We ran r2SCAN on TaW2 (C2/m, monoclinic) and found that its 400–700 nm absorption cross section per volume of a sphere in water in the small-particle limit is 12 μm²/μm³ and its 700–1350 nm absorption cross section per volume of a sphere in water in the small-particle limit is 4.6 μm²/μm³.
When NiRhGaAl (Pmmm) is calculated with r2SCAN, the 400–700 nm absorption cross section per volume of a sphere in water in the small-particle limit is 20 μm²/μm³ and the 700–1350 nm absorption cross section per volume of a sphere in water in the small-particle limit is 7.4 μm²/μm³.
When FeNi2PtN (P4/mmm, tetragonal) is calculated with r2SCAN, the 400–700 nm absorption cross section per volume of a sphere in water in the small-particle limit is 16 μm²/μm³ and the 700–1350 nm absorption cross section per volume of a sphere in water in the small-particle limit is 4.9 μm²/μm³.
We ran r2SCAN on Ag4SF2 (P21/m, monoclinic) and found that its 400–700 nm absorption cross section per volume of a sphere in water in the small-particle limit is 8.0 μm²/μm³ and its 700–1350 nm absorption cross section per volume of a sphere in water in the small-particle limit is 2.6 μm²/μm³.
We ran r2SCAN on YNi2Zn10 (Fmmm, orthorhombic) and found that its 400–700 nm absorption cross section per volume of a sphere in water in the small-particle limit is 15 μm²/μm³ and its 700–1350 nm absorption cross section per volume of a sphere in water in the small-particle limit is 4.4 μm²/μm³.
We ran r2SCAN+rVV10 on La4SnPTe2 (P2/m, monoclinic) and found that its 400–700 nm absorption cross section per volume of a sphere in water in the small-particle limit is 13 μm²/μm³ and its 700–1350 nm absorption cross section per volume of a sphere in water in the small-particle limit is 6.7 μm²/μm³.
We ran r2SCAN on Zr2Ir (Pnma, orthorhombic) and found that its 400–700 nm absorption cross section per volume of a sphere in water in the small-particle limit is 13 μm²/μm³ and its 700–1350 nm absorption cross section per volume of a sphere in water in the small-particle limit is 4.8 μm²/μm³.
We ran r2SCAN+rVV10 on LaSnSe (I4/mmm, tetragonal) and found that its 400–700 nm absorption cross section per volume of a sphere in water in the small-particle limit is 19 μm²/μm³ and its 700–1350 nm absorption cross section per volume of a sphere in water in the small-particle limit is 7.0 μm²/μm³.
We ran r2SCAN on Sc2Zr (R32) and found that its 400–700 nm absorption cross section per volume of a sphere in water in the small-particle limit is 15 μm²/μm³ and its 700–1350 nm absorption cross section per volume of a sphere in water in the small-particle limit is 5.3 μm²/μm³.
We ran r2SCAN on Ni9CuAl2 (P4/mmm) and found that its 400–700 nm absorption cross section per volume of a sphere in water in the small-particle limit is 17 μm²/μm³ and its 700–1350 nm absorption cross section per volume of a sphere in water in the small-particle limit is 3.6 μm²/μm³.
We ran r2SCAN on calcium hexaboride (CaB6) (Pm-3m, cubic) and found that its 400–700 nm absorption cross section per volume of a sphere in water in the small-particle limit is 2.6 μm²/μm³ and its 700–1350 nm absorption cross section per volume of a sphere in water in the small-particle limit is 0.04 μm²/μm³.
We ran r2SCAN on LiRuGa2 (Fm-3m, cubic) and found that its 400–700 nm absorption cross section per volume of a sphere in water in the small-particle limit is 21 μm²/μm³ and its 700–1350 nm absorption cross section per volume of a sphere in water in the small-particle limit is 5.2 μm²/μm³.